{"compound": "free pair of neutral sulfur and cadmium atoms", "system": "lowest state found, E(AB) − E(A) − E(B)", "method": "scalar-relativistic Hartree-Fock", "remark": "not checked against measurements", "E_int at R = 1.2 Å [eV]": 49.08, "E_int at R = 1.3 Å [eV]": 32.90, "E_int at R = 1.4 Å [eV]": 22.05, "E_int at R = 1.5 Å [eV]": 14.63, "E_int at R = 1.6 Å [eV]": 9.528, "E_int at R = 1.8 Å [eV]": 3.726}
{"compound": "free pair of neutral zinc and palladium atoms", "system": "lowest state found, E(AB) − E(A) − E(B)", "method": "scalar-relativistic PBE0", "remark": "not checked against measurements", "E_int at R = 0.7 Å [eV]": 615.5, "E_int at R = 0.8 Å [eV]": 369.7, "E_int at R = 0.9 Å [eV]": 231.0, "E_int at R = 1 Å [eV]": 146.5, "E_int at R = 1.1 Å [eV]": 93.45, "E_int at R = 1.2 Å [eV]": 59.39}
{"compound": "an isolated pair of neutral B and Xe atoms", "system": "lowest electronic state found, relative to the separate atoms", "method": "scalar-relativistic CCSD(T)", "remark": "not checked against measurements; less sure, as one determinant describes the pair poorly", "E_int at R = 0.2 Å [eV]": 5207.4, "E_int at R = 0.7 Å [eV]": 225.1}
{"compound": "an isolated pair of neutral Fe and Hf atoms", "system": "lowest electronic state found, relative to the separate atoms", "method": "scalar-relativistic r²SCAN", "remark": "not checked against measurements; lacks spin-orbit coupling, which matters here", "E_int at R = 1.6 Å [eV]": -0.011, "E_int at R = 1.8 Å [eV]": -2.194}
{"compound": "an isolated pair of neutral Na atoms", "system": "lowest electronic state found, relative to the separate atoms", "method": "scalar-relativistic CCSD(T)", "remark": "not checked against measurements", "E_int at R = 0.35 Å [eV]": 847.7, "E_int at R = 0.4 Å [eV]": 598.9, "E_int at R = 0.45 Å [eV]": 436.0, "E_int at R = 0.5 Å [eV]": 327.3, "E_int at R = 0.6 Å [eV]": 202.6, "E_int at R = 0.7 Å [eV]": 141.7}
{"compound": "free pair of neutral gallium and xenon atoms", "system": "lowest state found, E(AB) − E(A) − E(B)", "method": "scalar-relativistic CCSD(T)", "remark": "not checked against measurements", "E_int at R = 0.7 Å [eV]": 805.2, "E_int at R = 0.8 Å [eV]": 490.5, "E_int at R = 0.9 Å [eV]": 301.2, "E_int at R = 1 Å [eV]": 190.1, "E_int at R = 1.1 Å [eV]": 124.3, "E_int at R = 1.2 Å [eV]": 83.81}
{"compound": "free pair of neutral beryllium and lutetium atoms", "system": "lowest state found, E(AB) − E(A) − E(B)", "method": "scalar-relativistic ωB97M-V", "remark": "not checked against measurements", "E_int at R = 0.15 Å [eV]": 8513.2, "E_int at R = 0.2 Å [eV]": 4703.3, "E_int at R = 0.25 Å [eV]": 2842.7, "E_int at R = 0.3 Å [eV]": 1845.9, "E_int at R = 0.35 Å [eV]": 1256.3, "E_int at R = 0.4 Å [eV]": 878.5}
{"compound": "an isolated pair of neutral Kr and W atoms", "system": "lowest electronic state found, relative to the separate atoms", "method": "scalar-relativistic Hartree-Fock", "remark": "not checked against measurements; lacks spin-orbit coupling, which matters here", "E_int at R = 3 Å [eV]": 0.394, "E_int at R = 3.25 Å [eV]": 0.232}
{"compound": "free pair of neutral scandium and rhenium atoms", "system": "lowest state found, E(AB) − E(A) − E(B)", "method": "scalar-relativistic Hartree-Fock", "remark": "not checked against measurements; lacks spin-orbit coupling, which matters here", "E_int at R = 1 Å [eV]": 139.4, "E_int at R = 1.1 Å [eV]": 87.51, "E_int at R = 1.2 Å [eV]": 55.67, "E_int at R = 1.3 Å [eV]": 35.69, "E_int at R = 1.4 Å [eV]": 23.08, "E_int at R = 1.5 Å [eV]": 15.04}
{"compound": "free pair of neutral cesium and tungsten atoms", "system": "lowest state found, E(AB) − E(A) − E(B)", "method": "scalar-relativistic Hartree-Fock", "remark": "not checked against measurements", "E_int at R = 0.9 Å [eV]": 515.6, "E_int at R = 1 Å [eV]": 334.1, "E_int at R = 1.1 Å [eV]": 220.6}
{"compound": "an isolated pair of neutral H and Ir atoms", "system": "lowest electronic state found, relative to the separate atoms", "method": "scalar-relativistic r²SCAN", "remark": "not checked against measurements; lacks spin-orbit coupling, which matters here", "E_int at R = 0.45 Å [eV]": 180.0, "E_int at R = 0.5 Å [eV]": 131.2, "E_int at R = 0.6 Å [eV]": 71.42, "E_int at R = 0.7 Å [eV]": 39.54, "E_int at R = 0.8 Å [eV]": 21.65, "E_int at R = 0.9 Å [eV]": 11.19}
{"compound": "free pair of neutral vanadium and rhodium atoms", "system": "lowest state found, E(AB) − E(A) − E(B)", "method": "scalar-relativistic MP2", "remark": "not checked against measurements; less sure, as one determinant describes the pair poorly; far from CCSD(T), as second order isn't enough", "E_int at R = 1.4 Å [eV]": 5.103, "E_int at R = 1.5 Å [eV]": -0.527, "E_int at R = 1.6 Å [eV]": -2.942, "E_int at R = 1.8 Å [eV]": -4.897}